[r²SCAN] Mg2Cu2PAs (P-6m2): volume per atom = 16.2 Å3/atom
[PET-OMat-S (machine-learned potential)] Ba3LaAg4 (P4/mmm): single-crystal elastic constant C44 = 10.24 GPa, Hill-averaged Poisson ratio = 0.325, v_L (polycrystal) = 2.562 km/s, transverse elastic wave velocity in the polycrystal = 1.305 km/s, θ_D from the mean sound velocity = 135.3 K